Calculated properties

SrGaB2S2O4 [P-1] | PBEsol (remark: doubtful: the cell and its end members may not have kept one structure) | enthalpy of mixing ΔH_mix from the R-3 end members SrGaB2O6 and SrGaB2S6: -83.09 meV atom⁻¹